First-principles data

Compound  Space group  System  Theory  Result
K3CuC4N4  R3c, rhombohedral  Li_i^{0}, 24-atom cell  MS0  M_tot per cell 1 Bohr magnetons; highest spin moment of any atom 0.076 Bohr magnetons
Ca3RhIn3Ge2  -  (10-10) film, about 13 Å thick (on the ordered crystal's own axes), with Y for the outermost Ca  DFT (PBEsol)  workfunction 3.48 eV